| compound | symmetry | case | theory | result |
|---|---|---|---|---|
| Ti5Si3 | P63/mcm | Fe_Ti, lowest-energy inequivalent site | r2SCAN | magnetic moment of Fe 2.20 μB; relaxation volume -6.7 Å³; shortest Fe-Ti distance 2.52 Å; shortest Fe-Si distance 2.56 Å |
| Ti2AlN | P63/mmc | Fe_i | PBEsol on r2SCAN geometries | magnetic moment of Fe 0.69 μB |